First-principles data

Formula, Case, Method, Remark, Result
isolated slab with 8 metal-atom layers built from bulk ferroelectric Pca21 ZrO₂ in the (011) orientation, "polar axis: c, biaxial strain: -1.5%, adsorbates: none", r2SCAN+rVV10, this method missed its lab check; it may have no barrier to the lower form; only metastable, "Δd_1,2/d_bulk (cation layers counted from the positive-polarization face) -1.8 %; Δd_2,3/d_bulk (cation layers counted from the positive-polarization face) -1.5 %; Δd_3,4/d_bulk (cation layers counted from the positive-polarization face) -0.5 %; Δd_4,5/d_bulk (cation layers counted from the positive-polarization face) 4.2 %; Δd_5,6/d_bulk (cation layers counted from the positive-polarization face) -4.4 %; Δd_6,7/d_bulk (cation layers counted from the positive-polarization face) 9.7 %"
"P-3m1 hexagonal La₂O₃ (0001) film, free-standing, 4 cation layers", "2×2, each face 3 × (O → 2 F) per 53 Å² cell, cell for indices 3.9 × 3.9 × 6.1 Å", r2SCAN+rVV10, "not checked against measurements; the film left that phase as it relaxed, and what it became depends on the search; the phase may yet survive in DFT", "interlayer relaxation between cation layers 1 and 2 relative to the bulk (numbered from the surface, averaged over both faces) 10.3 %; interlayer relaxation between cation layers 2 and 3 relative to the bulk (numbered from the surface, averaged over both faces) 2.1 %"
isolated slab with 5 metal-atom layers built from bulk P21/c Hf₀.₅Zr₀.₅O₂ in the (111) orientation, "alternating Hf/Zr layers, 4 substitution(s) of 2 F for one O per 49 Å² cell on each side", r2SCAN+rVV10, not checked against measurements, "interlayer relaxation between cation layers 1 and 2 relative to the bulk (numbered from the surface, averaged over both faces) 2.8 %; interlayer relaxation between cation layers 2 and 3 relative to the bulk (numbered from the surface, averaged over both faces) -0.1 %"